DFT results

With r²SCAN+U+rVV10, we obtain for CrRbGe2Cl8 (P-3) a hole effective mass m_h* in the (001) plane of 4.4 m_0 and a m_h* along c of 2.3 m_0.

Calculations on Ga2LiCsH8 (R-3) with r2SCAN yield a hole effective mass m_h* in the (001) plane of 2.9 m_0 and a m_h* along c of 2.6 m_0.